| formula | case | theory | remark | Gibbs energy of the fourth intermediate relative to the separated reactants (adduct, 25 °C) [kJ/mol] | Gibbs energy of the fifth transition state relative to the separated reactants (Si-N breaks, 25 °C) [kJ/mol] |
|---|---|---|---|---|---|
| the aqueous cleavage of the Si-N bond of SiF3-NHSiH3 (a cluster model of silicon nitride) by HF2⁻ with NH4⁺ | 3 further explicit waters, etchant at 1 mol/L, its parts already together, associative path | ωB97M-V/SMD//B3LYP-D4 | this method missed its lab check | -55.3 | -21.8 |